Simulation summary

| Crystal | Method | Minimum adsorbate–surface Ta–N distance [Å] | Shortest tantalum-tantalum bond from adsorbate to surface [Å] | Minimum adsorbate–surface Br–Ta distance [Å] | Minimum adsorbate–surface N–Ta distance [Å] | d<sub>max</sub>(Ta-Br) within the adsorbate [Å] | Ta–N bond distance in the adsorbate [Å] |
|---|---|---|---|---|---|---|---|
| TaNBr<sub>2</sub> on N-terminated ε-TaN(10-11) | rev-vdW-DF2 | 2.26 | 2.75 | 2.68 | 2.05 | 2.61 | 1.89 |